At the transition-state theory on rev-vdW-DF2//r²SCAN+rVV10 level, the reaction Mo(CO)6 → Mo(CO)5* + CO* at a full inhibitor layer of 3-hexyne (bound by hexyne → C6H9* + ½ H2; 3.3 per nm²), less one molecule per cell, on bare Mo(110) (1.54 nm² cell, gas at 10 Pa) (remark: not checked against measurements; from a constrained structure, not a true saddle; other bonds change too; the inhibitors move aside, over an unknown barrier; the top may be a constrained point on the way into the layer; with estimated vibrations) shows a common logarithm of the net per-site reaction rate in s⁻¹ at 150 °C, competition from other reactions ignored of -1.1, a common logarithm of the net per-site reaction rate in s⁻¹ at 250 °C, competition from other reactions ignored of -1.5 and a common logarithm of the net per-site reaction rate in s⁻¹ at 350 °C, competition from other reactions ignored of -1.8. At the r²SCAN+rVV10 level, bis(acetylacetonato)dioxomolybdenum adsorbed on a full inhibitor layer of acetylacetone (enol) (bound by Hacac + OH* → C5H7O2* + H2O; 3.6 per nm²) on a-Al2O3 (7.2 OH/nm²) (1.11 nm² cell) (remark: crowded by its periodic images; one patch of a glass that a learned potential made; the slab has a lower form) shows a closest approach of the molecule's O to any inhibitor H atom of 2.34 angstrom, a Mo height of the precursor above the pristine layer's top heavy atom of 2.0 angstrom and a q_Bader of the adsorbed molecule of -0.03 e.